Cu2In2O5 (copper indium oxide) (Pna2_1, orthorhombic) by DFT (r2SCAN) → ΔEf -1.35 eV/atom
Y2Fe17C3 (yttrium iron carbide) (R-3m, rhombohedral), (10-11) face, terminated by a half layer of Fe over Fe and Fe4C and, on the other side, terminated by a half layer of Fe over 2 Fe by DFT (r2SCAN) → mean specific surface energy 2.43 J m⁻², mean direction-averaged surface stress (tensile positive) 1.4 N/m
α-Al4SiC4, point defect C_Si by r²SCAN with HSE06 band edges → no. of unpaired electrons for defect charge +1 1, no. of unpaired electrons for defect charge 0 0.00
Cu3Sb0.375As0.625S4 (I-42m), random alloy by DFT (r2SCAN) → ΔEf -0.29 eV/atom
hexagonal GaN, S_N-As_N associate by DFT (r2SCAN) → relative energy of the most stable configuration found at 4.5 Å separation (q = +1, closest pair set to zero) -0.07 eV
ordered ZnGe0.5Si0.5N2 (I-4, tetragonal), point defect Al_Ge by r²SCAN with HSE06 band edges (remark: further charges may be stable) → (0/1-) acceptor level above the valence band 0.58 eV, (0/1-) acceptor level below the conduction band 3.42 eV
Ba(OH)Br (Pnma, orthorhombic), (001) face, terminated by Br over BaH, from the bulk band edges by DFT (r2SCAN) → ionization energy 6.40 eV
ZnInAlO4 (Cmcm), Si on Al's site by hybrid DFT (HSE06) → (1+/0) donor level above the valence band 3.30 eV, (1+/0) donor level below the conduction band 0.03 eV
PrFeGe3 (I4mm), (101) surface, ending in half a plane of Pr over Ge by DFT (r2SCAN) → work function Φ 3.07 eV
chalcopyrite ZnGeP2 (I-42d, tetragonal), point defect O_P by r²SCAN with HSE06 band edges → ZPL (e⁻ capture at q = 0) 0.96 eV, Franck–Condon shift for electron capture at charge 0 0.43 eV, average phonon energy ⟨ħω⟩ for electron trapping at a defect of charge 0 28 meV, S (Huang–Rhys, lower bound) for e⁻ capture at q = 0 15.4, classical electron capture barrier for charge state 0 0.17 eV, luminescence band maximum for radiative capture of an electron by the defect with charge 0 0.53 eV
NdMnB4 (Pbam), (110) surface, ending in NdB over B by DFT (r2SCAN) → work function Φ 3.16 eV
Rb3Ac2BiS6 (rubidium actinium bismuth sulfide) (C2/m, monoclinic), point defect Ac_Rb, site 4g at 0 0.33 0, in the growth that favours it most by r²SCAN+rVV10 with HSE06 band edges (remark: further charges may be stable) → E_form at the VBM (q = +2) -2.83 eV, E_form at the VBM (q = +1) -0.43 eV, E_form at the VBM (q = 0) 2.57 eV
Rh-Al compound Rh2Al5 (P6_3/mmc, hexagonal), (0001) face, terminated by a half layer of Al over 3 Al by DFT (r2SCAN) → isotropic surface stress f (tensile positive) 0.1 N/m
beta-SbO2 (C2/c), interstitial H, in the growth that favours it most by r²SCAN with HSE06 band edges → E_form at the VBM (q = +1) -1.47 eV, E_form at the VBM (q = -1) 4.99 eV
Ruddlesden–Popper Nd2Ti2O5S2, point defect Fe_Ti by r²SCAN with HSE06 band edges (remark: further charges may be stable; 4f levels left out) → (1-/2-) double acceptor level above the valence band 1.50 eV, (1-/2-) double acceptor level below the conduction band 0.52 eV
bixbyite In2O3 (Ia-3), vacancy of In next to interstitial F by hybrid DFT (HSE06) (remark: v_In–F_i(-2) can rearrange into a lower defect; the host may rearrange around v_In–F_i(-2); v_In–F_i can rearrange into a lower defect; F_i can rearrange into a lower defect) → Eb ((v_In–F_i)²⁻ from v_In¹⁻ + F_i¹⁻, positive means attraction) 0.47 eV
CsNS2O4F2 (P21/c), (10-1) surface, ending in O over N, from the bulk band edges by DFT (r2SCAN) → ionization energy 8.01 eV
CuS2 (copper sulfide) (Pnnm, orthorhombic), (100) face, terminated by S over Cu by DFT (r2SCAN) → surface energy per unit area 0.55 J m⁻²
Sr2CoScAsO3 (P4/nmm, tetragonal), (001) face, terminated by O over Sr by DFT (r2SCAN) → surface energy per unit area 0.91 J m⁻²
CdSc2Se4 (Fd-3m), Cd on Se's site by r²SCAN+rVV10 with HSE06 band edges → (2+/1+) double donor level above the valence band 1.30 eV, (2+/1+) double donor level below the conduction band 0.06 eV, (1+/0) donor level above the valence band 1.34 eV, (1+/0) donor level below the conduction band 0.01 eV
garnet-type Ca3In2Si3O12, point defect Si_In by r²SCAN with HSE06 band edges (remark: further charges may be stable) → no. of unpaired electrons for defect charge +1 0.00, no. of unpaired electrons for defect charge 0 1
Ga2TeS2 (I41md), F on Te's site by DD-RSH-CAM → (1+/0) donor level above the valence band 1.71 eV, (1+/0) donor level below the conduction band 1.77 eV, (0/1-) acceptor level above the valence band 1.89 eV, (0/1-) acceptor level below the conduction band 1.60 eV
Pr5Si2O8(SeO3)3F (P-1, triclinic), self-trapped electron by DFT (r2SCAN) → self-trapping energy 1.42 eV, level position below the CBM 3.70 eV, structural distortion energy ΔE_dist 2.28 eV
Ca2Bi2Se5 (calcium bismuth selenide) (P-3m1, trigonal) by hybrid DFT (HSE06) → calculated Eg (monolayer) 2.00 eV